| compound | space group | case | theory | remark | result |
|---|---|---|---|---|---|
| HfOsGe | P-62m, #189 | cell and coordinates from the r²SCAN meta-GGA | LAK + Boltzmann transport with a constant mean free path | the same calculation in r2SCAN missed its lab check; a component's sign depends on the scattering that is assumed; so anisotropic that a polycrystal's value can lie far from the mean | ordinary R_H at 295 K (H ∥ a, low-field limit, negative if electron-like) -1.38 ×10⁻¹⁰ m³/C; ordinary part of the weak-field Hall coefficient at 295 K for H//c (R_H < 0 if electron-like) -21.5 ×10⁻¹⁰ m³/C; low-field ordinary Hall constant at 295 K, averaged over field directions (positive if hole-like) -8.07 ×10⁻¹⁰ m³/C |
| Heusler LuNi2Sn | Fm-3m, #225 | cell and coordinates from the r²SCAN meta-GGA | r²SCAN + Boltzmann transport with a constant relaxation time | this method missed its lab check on Hall coefficients for a constant mean free path | ordinary low-field Hall coefficient R_H at 295 K (negative for electrons) 3.83 ×10⁻¹⁰ m³/C |
| LuPtGa | Pnma, #62 | r2SCAN-relaxed structure, b < a < c | LAK + Boltzmann transport with a constant relaxation time | the same calculation in r2SCAN missed its lab check on Hall coefficients for a constant mean free path; a component's sign depends on the scattering that is assumed; so anisotropic that a polycrystal's value can lie far from the mean | ordinary R_H at 295 K (H ∥ a, low-field limit, negative if electron-like) 5.14 ×10⁻¹⁰ m³/C; ordinary R_H (B ∥ b, B → 0, 295 K) 1.87 ×10⁻¹⁰ m³/C; ordinary part of the weak-field Hall coefficient at 295 K for H//c (R_H < 0 if electron-like) 0.759 ×10⁻¹⁰ m³/C; low-field ordinary Hall constant at 295 K, averaged over field directions (positive if hole-like) 2.59 ×10⁻¹⁰ m³/C |
| Ca4Rh3H12 | Im-3m, #229 | cell and coordinates from the r²SCAN meta-GGA | r²SCAN + spin-orbit coupling + Boltzmann transport with a constant mean free path | the same calculation in r2SCAN missed its lab check; the mean Hall coefficient's sign depends on the scattering that is assumed | ordinary low-field Hall coefficient R_H at 295 K (negative for electrons) -0.923 ×10⁻¹⁰ m³/C |